With HSE06 on r²SCAN+rVV10 geometries, we obtain for a freestanding HfO2 membrane with (110) faces and 8 cation layers, derived from the polar oIII polymorph (Pca2_1) (polar axis c, with 1 × (O added as a peroxide) on each face per 36 Å² cell) (remark: this method missed its lab check; the k-mesh can miss a band edge) an ionisation energy from the bulk band edge (face with the higher vacuum level) of 9.39 eV and a bulk-referenced ionization potential on the side with the lower vacuum level of 7.44 eV.

Calculations on a free-standing (001) slab of tetragonal (P42/nmc) Hf0.5Zr0.5O2 with 2 cation layers (indexed on a 3.6 × 3.6 × 5.2 Å cell, Hf and Zr in alternate planes, with 2 H2O taken up on each face per 26 Å² cell) with r²SCAN+rVV10 (remark: not checked against measurements; the film left that phase as it relaxed, and what it became depends on the search; sensitive to the arrangement of H; the k-mesh can miss a band edge) yield an average ionization potential of the two surfaces of 5.71 eV, an electron affinity averaged over both surfaces of 0.89 eV and a computed VBM–CBM gap (counting any surface states) of 4.8 eV.

With r²SCAN+rVV10, we obtain for an isolated TiO2(001) slab of 6 cation layers cleaved from bulk anatase (I41/amd) (2×2 cell, with 1 NH3 taken up on each face per 57 Å² cell) (remark: not checked against measurements; sensitive to the arrangement of H; the k-mesh can miss a band edge) an average ionization potential of the two surfaces of 7.50 eV, an electron affinity averaged over both surfaces of 5.48 eV and a computed VBM–CBM gap (counting any surface states) of 2.0 eV.

With HSE06 on r²SCAN+rVV10 geometries, we obtain for a free-standing (001) film of 8 cation layers cut from polar orthorhombic (Pca21) ZrO2 (polar axis c, with 2 H2O taken up on each face and 1 × (H⁺ taken off on the positive face and H⁺ added on the negative face) per 27 Å² cell) (remark: this method missed its lab check; sensitive to the arrangement of H; the k-mesh can miss a band edge) an ionization energy (IE) from the bulk VBM at the face with positive polarization charge of 6.90 eV and a bulk-referenced IP on the negative side of the polarization of 6.08 eV.

Calculations on a free-standing (001) film of 6 cation layers cut from β (C2/m) Ga2O3 (indexed on a 12.2 × 3.0 × 5.8 Å cell, at +2% biaxial strain, bare) with one-shot HSE06 on r²SCAN+rVV10 orbitals and geometries (remark: not checked against measurements; the k-mesh can miss a band edge) yield an average ionization potential of the two surfaces of 9.03 eV, an electron affinity averaged over both surfaces of 5.92 eV and a computed VBM–CBM gap (counting any surface states) of 3.1 eV.

With HSE06 on r²SCAN+rVV10 geometries, we obtain for a free-standing (001) film of 4 cation layers cut from θ (C2/m) Al2O3 (indexed on a 11.8 × 2.9 × 5.6 Å cell, bare) (remark: not checked against measurements; it may have no barrier to the lower form; only metastable; the k-mesh can miss a band edge) an average ionization potential of the two surfaces of 8.58 eV, an electron affinity averaged over both surfaces of 3.01 eV and a computed VBM–CBM gap (counting any surface states) of 5.6 eV.

Calculations on a free-standing (0001) film of 5 cation layers cut from layered hexagonal (P63/mmc) ZnO (indexed on a 3.4 × 3.4 × 4.4 Å cell, bare) with one-shot HSE06 on r²SCAN+rVV10 orbitals and geometries (remark: this method missed its lab check; the k-mesh can miss a band edge) yield a bulk-referenced ionization potential (average of the two surfaces) of 6.69 eV.

With r²SCAN+rVV10, we obtain for a free-standing (110) film of 10 cation layers cut from rock salt (Fm-3m) MgO (2×2 cell, with 1 H2O taken up on each face per 50 Å² cell) (remark: the same calculation in HSE06 missed its lab check; sensitive to the arrangement of H; the k-mesh can miss a band edge) a bulk-referenced ionization potential (average of the two surfaces) of 5.83 eV.

Calculations on a free-standing (110) film of 3 cation layers cut from zinc blende (F-43m) AlN (indexed on a 4.4 × 4.4 × 4.4 Å cell, bare) with one-shot HSE06 on r²SCAN+rVV10 orbitals and geometries (remark: this method missed its lab check; the k-mesh can miss a band edge) yield a bulk-referenced ionization potential (average of the two surfaces) of 6.86 eV.

Calculations on a wurtzite GaN (11-20) slab model (space group P63mc, 11 cation layers, no substrate) (bare) with r²SCAN+rVV10 (remark: not checked against measurements; the k-mesh can miss a band edge) yield an average ionization potential of the two surfaces of 6.10 eV, an electron affinity averaged over both surfaces of 3.92 eV and a computed VBM–CBM gap (counting any surface states) of 2.2 eV.

Calculations on a freestanding ZrO2 membrane with (001) faces and 6 cation layers, derived from the polar oIII polymorph (Pca2_1) (polar axis c, 1×2 cell, with 2 × (OH⁻ added on the positive face and H⁺ added on the negative face), doped with 1 Si for Zr per 53 Å² cell, dopants in the outermost cation layer at the polarization's positive face) with one-shot HSE06 on r²SCAN+rVV10 orbitals and geometries (remark: not checked against measurements; sensitive to the arrangement of H; the k-mesh can miss a band edge) yield an ionisation energy E_I on the P+ side of 7.51 eV, an ionization energy of the negative polar surface of 6.64 eV, a χ (P⁺ surface) of 2.16 eV, a χ (P⁻ surface) of 1.29 eV and a computed VBM–CBM gap (counting any surface states) of 5.3 eV.